First-principles data

[HSE06] VCuAl (P4/nmm), tungsten dopant on a vanadium site (W_V), 1 out of 8: density of states within about 0.4 eV of the Fermi level = 0.332 states/eV per atom
[r2SCAN+SOC] Ag₂AuNTe₄ (P4̄2₁m): density of states within about 0.4 eV of the Fermi level = 0.451 states/eV per atom